compound, space group, method, remark, highest-frequency Γ mode without LO–TO splitting [1/cm]
rhombohedral RbK2Cu3P2, "R-3m, No. 166", GGA-PBEsol, without LO-TO splitting, 374
hexagonal La3NiAl3Ge2, "P-62m, No. 189", MACE-MPA-0 (machine-learned potential), without LO-TO splitting, 240